DFT results

Formula, Space group, Theory, Result
Mg3PbSe4, #121, PBEsol, shear modulus (Hill average) 6.40 GPa; Young's modulus (Hill average) 18.29 GPa; elastic constant C11 52.76 GPa; elastic constant C12 39.47 GPa; elastic constant C13 38.98 GPa
TiPtS4, #164, rVV10, shear modulus (Hill average) 29.00 GPa; Young's modulus (Hill average) 71.95 GPa; elastic constant C11 152.6 GPa; elastic constant C12 42.98 GPa; elastic constant C13 20.63 GPa; elastic constant C33 39.10 GPa
AgCdInS3, #8, PBEsol, shear modulus (Hill average) 16.14 GPa; Young's modulus (Hill average) 44.54 GPa; Poisson's ratio (Hill average) 0.380; longitudinal speed of sound in a polycrystal 4.107 km/s; transverse speed of sound in a polycrystal 1.808 km/s; elastic Debye temperature 210.1 K
Mg2SiTe2Se2, #42, PBEsol, shear modulus (Hill average) 9.85 GPa; Young's modulus (Hill average) 26.19 GPa; highest zone-centre vibration of the computed cell 411.3 cm⁻¹; energy of mixing from Mg2SiSe4 and Mg2SiTe4 in the I-42m structure 6.495 meV/atom; Poisson's ratio (Hill average) 0.330; longitudinal speed of sound in a polycrystal 3.155 km/s
Cu2HfS3, C2/m, PBEsol, shear modulus (Hill average) 25.82 GPa; Young's modulus (Hill average) 68.00 GPa; Poisson's ratio (Hill average) 0.317; longitudinal speed of sound in a polycrystal 3.929 km/s; transverse speed of sound in a polycrystal 2.035 km/s
BaZn3Al4, #123, PET-MAD-S 1.6 (machine-learned potential), shear modulus (Hill average) 38.69 GPa; Young's modulus (Hill average) 95.80 GPa; elastic constant C11 103.9 GPa; elastic constant C12 31.76 GPa; elastic constant C13 42.15 GPa; elastic constant C33 110.3 GPa
AgGaSe2O8, #12, PBEsol, shear modulus (Hill average) 23.65 GPa; Young's modulus (Hill average) 59.96 GPa; Poisson's ratio (Hill average) 0.268; longitudinal speed of sound in a polycrystal 3.959 km/s; transverse speed of sound in a polycrystal 2.230 km/s; elastic Debye temperature 310.3 K
Y2AuPd, Fm-3m, PET-MAD-S 1.6 (machine-learned potential), shear modulus (Hill average) 29.90 GPa; Young's modulus (Hill average) 80.00 GPa; elastic constant C11 122.4 GPa; elastic constant C12 62.10 GPa; elastic constant C44 29.73 GPa; Poisson's ratio (Hill average) 0.338
Cd4Hg3S6Se, R3m, Stillinger-Weber (force field), shear modulus (Hill average) 31.90 GPa; Young's modulus (Hill average) 81.63 GPa; elastic constant C11 107.7 GPa; elastic constant C12 39.70 GPa; elastic constant C13 37.11 GPa; elastic constant C33 111.9 GPa
Sr3PBr3, #221, PET-OMAD-S (machine-learned potential), shear modulus (Hill average) 20.25 GPa; Young's modulus (Hill average) 50.46 GPa; elastic constant C11 83.52 GPa; elastic constant C12 7.91 GPa; elastic constant C44 12.97 GPa; Poisson's ratio (Hill average) 0.246
BaGaBi, #156, LDA, shear modulus (Hill average) 21.29 GPa; Young's modulus (Hill average) 54.18 GPa; elastic constant C11 73.10 GPa; elastic constant C12 22.58 GPa; elastic constant C13 30.15 GPa
Hf3MnO, #221, MACE-MPA-0 (machine-learned potential), shear modulus (Hill average) 63.59 GPa; Young's modulus (Hill average) 165.6 GPa; elastic constant C11 211.5 GPa; elastic constant C12 103.4 GPa; elastic constant C44 70.87 GPa; Poisson's ratio (Hill average) 0.302